Simulation summary

Within r2SCAN+rVV10, Bi2OS2 (#12) (at 300 K) is found to have a cubic forces at classical thermal displacements percent of harmonic of 17, a four phonon percent of heat carrying phonons scattering of 12 and a tunnelling percent of conductivity of 8.
Within r2SCAN+U, IrSc2CoO8 (#65) (at 300 K) is found to have a cubic forces at classical thermal displacements percent of harmonic of 15, a four phonon percent of heat carrying phonons scattering of 6 and a tunnelling percent of conductivity of 4.
Within r2SCAN, Al2CaP2 (#194) (at 600 K) is found to have a cubic forces at classical thermal displacements percent of harmonic of 24, a four phonon percent of heat carrying phonons scattering of 12 and a tunnelling percent of conductivity of 4.
CuO (#131) (at 300 K) was studied in r2SCAN, where its cubic forces at classical thermal displacements percent of harmonic equals 18, its four phonon percent of heat carrying phonons scattering equals 11 and its tunnelling percent of conductivity equals 1.
Ba5Ti2N6 (P-1) (at 300 K) was studied in r2SCAN, where its cubic forces at classical thermal displacements percent of harmonic equals 15, its four phonon percent of heat carrying phonons scattering equals 15 and its tunnelling percent of conductivity equals 27.
Within r2SCAN, Hf2TiNi2Rh2As4 (Pm) (at 300 K) is found to have a cubic forces at classical thermal displacements percent of harmonic of 18, a four phonon percent of heat carrying phonons scattering of 4 and a tunnelling percent of conductivity of 3.
Pr3AsS5Cl2 (Cc) (at 300 K) was studied in r2SCAN, where its cubic forces at classical thermal displacements percent of harmonic equals 18, its four phonon percent of heat carrying phonons scattering equals 13 and its tunnelling percent of conductivity equals 19.
K2MnSe2 (Ibam) (at 300 K) was studied in r2SCAN+rVV10, where its cubic forces at classical thermal displacements percent of harmonic equals 25, its four phonon percent of heat carrying phonons scattering equals 12 and its tunnelling percent of conductivity equals 9.